DFT results

compound & space group & functional & mean distance from the Br site to its 6 nearest neighbours [Å] \\
\hline
K5AuBr4 & C2/m & r²SCAN & 3.305 \\